Simulation summary

* gas-phase reaction Al(Me-amd)Cl2 → Al(CH3NC(CH3)NCH2)Cl2 + H, Me-amd: N,N'-dimethylacetamidinate: a collision-limit estimate on ωB97M-V//PBE0-D3(BJ) with Lindemann falloff (remark: not checked against measurements) decadic logarithm of the maximum rate coefficient in s⁻¹ at 300 °C in 100 Pa of N2 -17.4
* gaseous Pd(OAc), name: (acetato)palladium: B2GP-PLYP-D3(BJ)//ωB97X-D3(BJ) (remark: not checked against measurements; lacks the spin-orbit correction) VIE 9.16 eV, EA_vert 1.00 eV
* non-crystalline InGaZnO4 formed by cooling at 270 kelvin per picosecond, O atom (bonded to 2 In and 2 Zn; 3.89 Å from the defect) at an O vacancy holding two H (charge +2; as one H on metal and a hydroxyl; the missing O was bonded to 2 Ga and 1 Zn; nearest metals Ga at 1.8 Å, Zn at 1.9 Å, Ga at 2.4 Å, In at 2.8 Å and Zn at 3.6 Å): DFT-r2SCAN (remark: such values missed their lab check; a learned potential made the glass; includes a lasting rearrangement of the glass) nuclear quadrupole coupling constant C_Q of ¹⁷O -3.07 MHz, quadrupolar asymmetry 0.31
* 4H-SiC (space group P63mc), Mg on Si's site next to interstitial O, 4H polytype, charge -2, C1 symmetry, atom: the defect's O, with 1 C, 1 Si and 1 Mg as neighbours: DFT-r2SCAN single-atom spring constant k_max along the stiffest direction with all other atoms clamped 58.6 eV/Å², self-force constant along the middle principal axis with the rest of the lattice frozen 21.7 eV/Å², smallest eigenvalue of the on-site force-constant matrix with all other atoms held fixed 2.81 eV/Å²
* one F atom replacing one O atom in amorphous In-Ga-Zn oxide (In:Ga:Zn atomic ratio 2:1:2), O site originally coordinated by Zn (1.98 Å) and two In (2.08 and 2.09 Å): HSE06 (relaxed in HSE06) (remark: a learned potential made the glass; not checked against measurements; one site in one model) E_c − ε(-1/+1) -0.77 eV
* electron-impact ion-pair formation from gas-phase TaClBr2 giving TaBr2⁺ and Cl⁻: ωB97M-V//ωB97X-D3(BJ) (remark: not checked against measurements; a ground state's spin is unsure) reaction threshold energy from thermochemistry at 0 K 8.80 eV
* alpha-Al2O3 (space group R-3c), B incorporated on the O sublattice: DD-RSH-CAM (remark: the host's gap may be too wide) ε(+2/+3) − E_v 4.91 eV, E_c − ε(+2/+3) 5.07 eV, ε(+1/+2) − E_v 5.68 eV, E_c − ε(+1/+2) 4.30 eV, ε(-2/-1) − E_v 7.43 eV, E_c − ε(-2/-1) 2.55 eV
* ordered Sc0.125Al0.875N (space group Cm), Mg incorporated on the Sc sublattice, alloy with an ordered atomic arrangement: DFT-r2SCAN minimum Mg–N interatomic distance in charge state 0 1.98 angstrom, magnesium displacement from the lattice site in the 0 charge state 0.04 angstrom, minimum Mg–N interatomic distance in charge state -1 2.00 angstrom, magnesium displacement from the lattice site in the -1 charge state 0.04 angstrom
* gas-phase reaction BiMe2Cl → BiMe2 + Cl: ωB97M(2)//PBE0-D3(BJ) (remark: not checked against measurements) bond dissociation energy at 298 K (as an enthalpy) 327.0 kJ/mol
* the reaction cyclo[CCCH2CH2CCHCH2CH]* + O* → cyclo[CCCH2CH2CCCH2CH]* + OH* on Ir(111): rev-vdW-DF2 r(C···H) of the scissile bond in the transition structure 1.40 angstrom, forming H-O bond distance at the TS 1.33 angstrom, TS imaginary mode frequency with a frozen slab (absolute value) 1671 cm^-1, Q_ads^TS (Bader, net) -1.09 e, zero-point vibrational energy correction to the forward reaction barrier -0.17 eV
* Ni at the Σ11 (113) symmetric tilt boundary about [1-10] in fcc Rh, substitutional solute on the Rh site, 8.35 atoms nm⁻²: DFT (LDA) (remark: the functionals differ on the solute's moment) nickel solute magnetic moment 0.00 μ_B
* gas-phase dissociative ionization e⁻ + MoO2Cl(OEt) → MoOCl(OEt)⁺ + O + 2 e⁻: PBE0-D3(BJ)//ωB97X-D3(BJ) (remark: not checked against measurements) reaction threshold energy from thermochemistry at 0 K 14.18 eV
* amorphous SiO2 with 4.1 OH per nm², C atom (in C12H34N4Zr; bonded to 2 H, N and C; one of 4 alike) of reacted Zr(NEtMe)4 (turned into C12H34N4Zr (with H2 from the slab, on O)), coverage 0.69 per nm²: r²SCAN on r²SCAN+rVV10 geometries (remark: one small patch, and a learned potential made the glass; the surface is metastable, as it has a lower form; other products may be lower) ground-state partial charge on C from Bader analysis 0.41 e, C Bader charge (core-hole state, incl. hole charge) -0.75 e, Bader electrons gained by the adsorbate upon core-hole creation (overestimates the charge transfer) 0.07, highest minus lowest initial-state C 1s core-level shift (CLS) among like atoms 0.44 eV
* amorphous In2O3 network, reaction In-O + H2O → In-OH + H-O of one molecule with one In-O bond, one typical site with d(In–O) = 2.19 Å, CN(attacked In) = 6 O, CN(leaving O) = 4 In, ∠In–O–In = 98°, 106° and 108° to this bond: PBE0-D3(BJ) on r²SCAN+rVV10 geometries (remark: a learned potential made the glass) calculated zone-centre energy gap of the cell prior to the molecule's arrival 2.93 eV
* hydroxylated monoclinic HfO2(-111), with 2.3 terminal OH and 2.3 bridging OH per nm², band of the umbrella of CH3 bonded to Si (3 modes per cell) at the reacting site after the step O-H* + SiMe3Cl → O-SiMe3* + HCl, 1.3 nm² cell: DFT-PBEsol (remark: such values missed their lab check in r2SCAN+rVV10; the product may have lower forms) harmonic freq. (intensity-weighted avg.) 1196 cm^-1
* dissociation of adsorbed CH3N into adsorbed CH3 and N on the Ni/Si-terminated NiSi(111) surface: r²SCAN+rVV10//rev-vdW-DF2 (remark: not checked against measurements) reaction energy relative to isolated adsorbed species, without coadsorbate interactions -0.57 eV
* beta-Si3N4, B incorporated on the Si sublattice complexed with the H interstitial, μ_tot(q = 0) = 0 μB, μ_tot(q = -1) = 1 μB, q = -1 in a metastable atomic configuration: DFT-HSE06 (remark: it has rearranged away from the named sites; one charge is never the lowest (negative U)) mass-weighted lattice relaxation ΔQ between the 0 and -1 charge states 1.87 amu^½ Å, largest single-atom relaxation between charge states 0 and -1 0.97 angstrom
* KHgAs (space group P63/mmc), r2SCAN structure: PBEsol + Boltzmann transport with a constant mean free path (remark: not checked against measurements; without dispersion, so weakly bound layers or chains may lie too far apart; its Fermi surface is small, so slight doping could change this greatly; it has a gap, or nearly one, in some functional, so may be no metal) orbital MR (B ⊥ I, Bλ = 100 T nm, three-axis average) 6.6 %, orbital MR (B ⊥ I, Bλ = 1000 T nm, three-axis average) 260 %, orbital Δρ_∥/ρ_0 averaged over three axes at Bℓ = 100 T·nm 1.2 %, orbital Δρ_∥/ρ_0 averaged over three axes at Bℓ = 1000 T·nm 8.6 %
* gas-phase reaction InMeCl2 → InMeCl + Cl: PBE0-D3(BJ) In-Cl bond length to the leaving ligand in the reactant 2.325 angstrom, total Wiberg-Mayer bond order to the leaving ligand 0.89, relaxed force constant (1/compliance constant) of the scissile bond 204 N/m, Q_Bader(L), L = leaving ligand, reactant geometry -0.60 e, electronic dissociation energy to unrelaxed fragments 394 kJ/mol
* dimethylaluminum chloride (DMAC) adsorbed on H-terminated Si(111) with one H per outermost Si atom, molecular adsorption, coverage 0.87 nm⁻²: HSE06-D3//r²SCAN+rVV10 (remark: not checked against measurements) adsorption energy relative to half a free dimethylaluminium chloride molecule, [AlMe2Cl]2 0.10 eV
* amorphous In-Ga oxide (In:Ga = 3:1), O atom (bonded to 3 In and 1 Ga at 1.85 to 2.62 Å), defect-free, quenched sample 3: DFT-r2SCAN (remark: such values missed their lab check; a learned potential made the glass) nuclear quadrupole coupling constant C_Q of ¹⁷O 4.86 MHz, quadrupolar asymmetry 0.57
* Cl–Cu pair (neutral atoms, isolated), lowest state found, V(r)/(Z_1Z_2e²/4πε_0r): scalar-relativistic r²SCAN (remark: not checked against measurements) screening function of the repulsive pair potential at 1.8 Å -0.000839
* adlayer of atomic Cl on Ni-terminated δ-Ni2Si(100) (axes b < a < c), 1.05 nm² surface supercell: rev-vdW-DF2 (remark: not checked against measurements; the surface itself rearranges; at best metastable in rev-vdW-DF2) average formation energy per adsorbate with respect to Cl2 gas, 11.5 adsorbates/nm² -1.33 eV, average formation energy per adsorbate with respect to Cl2 gas, 12.4 adsorbates/nm² -1.15 eV
* the reaction 1/2 [RuF5]2(g) + 5/8 Si2H6(g) → Ru(s) + 5/4 SiF4(g) + 15/8 H2(g): optB88-vdW//rev-vdW-DF2 (remark: this method missed its lab check, putting depositions too far uphill) reaction energy (electronic) -9.83 eV, Δ_rG at 200 °C, p_i = 1 bar for every gas -10.93 eV, Δ_rG at 300 °C, p_i = 1 bar for every gas -11.14 eV, Δ_rG at 400 °C, p_i = 1 bar for every gas -11.35 eV
* adsorbed Cl atom on B-precovered Mo(321), B precoverage 23.4 × 10¹⁴ cm⁻², 1.11 nm² surface supercell: optB88-vdW//rev-vdW-DF2 (remark: the same calculation in rev-vdW-DF2 missed its lab check on clean surfaces; the surface itself rearranges; the layer rearranges into a lower form than its reference) binding energy to the surface (negative if bound) -3.15 eV, ΔE_ads relative to the clean surface (positive = weaker adsorption) 1.53 eV
* bare TiN(100) surface, MoO2Cl2 adsorbed on a full inhibitor layer of butyltrihydroxysilane (bound by Si(nBu)(OH)3 → SiC4H11O3* + ½ H2; 5.6 per nm²), cell footprint 1.78 nm², gas pressure set to 10 Pa: transition-state theory on optB88-vdW//r²SCAN+rVV10 (remark: not checked against measurements; with estimated vibrations) lg θ_eq for molecular adsorption at 400 °C, with no reactions considered -9.9
* the reaction Ta(N(CH3)2)3N* + H* → Ta(N(CH3)2)2N* + HN(CH3)2* on N-terminated ε-TaN(10-11): harmonic transition-state theory on RPBE//rev-vdW-DF2 (remark: a lower path, on which other bonds change too, may exist) lg(k_f/s⁻¹) at 200 °C, site-normalised, unit coverages -9.2, lg(k_f/s⁻¹) at 300 °C, site-normalised, unit coverages -5.3, lg(k_f/s⁻¹) at 400 °C, site-normalised, unit coverages -2.5, base-10 logarithm of the per-site reverse rate constant in s⁻¹ at 300 °C and unit coverages -6.6
* Zr3O (space group P6_322): r²SCAN + Boltzmann transport with electron-phonon scattering (remark: this method missed its lab check) electron-phonon resistivity at 295 K along [100] 182 μΩ cm, electron-phonon resistivity at 295 K along [001] 67.4 μΩ cm, phonon-limited ρ (295 K, from direction-averaged σ) 116 μΩ cm, phonon-limited electron mean free path at 295 K, calculated as ρλ divided by the phonon-limited resistivity 1.92 nm
* bare Cu(111), HfCl4 adsorbed on a full inhibitor layer of 2,2,6,6-tetramethyl-3,5-heptanedione (enol) (bound by Hthd → C11H19O2* + ½ H2; 1.3 per nm²), 1.48 nm² cell: rev-vdW-DF2//r²SCAN+rVV10 (remark: not checked against measurements; the inhibitors move aside, over an unknown barrier) molecular adsorption energy (negative if bound) -0.48 eV
* gaseous GeH3(iBu), name: isobutylgermane: ωB97M-V without VV10//ωB97X-D3(BJ) (remark: not checked against measurements) mean static electronic polarizability ⟨α⟩ 12.6 Å^3
* amorphous SiOCN with 11% H (modelled as Si40O40N18C10H14), one H2 molecule, at one cell's bottleneck, in a ring of 8 Si, 1 C, 2 N and 5 O atoms, centred 2.15 Å from the nearest atom of the undisturbed glass, closest contact H to H 2.09 Å: PBE0-D3(BJ) on r²SCAN+rVV10 geometries (remark: not checked against measurements; the glass is a bond-switching model; the top is approximate, as no saddle converged) permeation energy barrier ΔE_perm (top of the easiest pathway through the glass, with the free gas as zero) 0.02 eV, migration energy E_m (deepest site to the peak of the lowest-barrier path across the glass) 0.18 eV
* non-crystalline In–Ga–Zn oxide with [In]:[Ga]:[Zn] = 2:1:1, Zn atom (bonded to 4 O and 1 H; to 5 O without the defect; 2.16 Å from the defect) at an O vacancy holding one H (charge +1; as H on metal; the missing O was bonded to 2 In, 1 Ga and 1 Zn; nearest metals In at 2.1 Å, Zn at 2.2 Å, In at 2.2 Å, Ga at 2.5 Å and Zn at 3.0 Å): DFT-r2SCAN (remark: not checked against measurements; a learned potential made the glass; without the cell's charged background, about 0.2 eV higher per unit of positive charge; with the core hole its sign may differ) ΔE_B(Zn 1s, initial state) with respect to the pristine-film Zn average 0.26 eV, initial-state Zn 1s core-level binding energy shift relative to the same atom in the defect-free structure 0.34 eV